When the 7 In atoms in amorphous In-Ga-Zn oxide (In:Ga:Zn = 1:3:6) (defect-free, quenched sample 7) is calculated with r²SCAN (remark: such values missed their lab check, which had only other elements; a learned potential made the glass), the mean absolute C_Q(¹¹⁵In) (all sites) is 181 MHz and the ⟨abs(C_Q)⟩ of ¹¹⁵In over the 4 sites with 5 In–O bonds each is 156 MHz.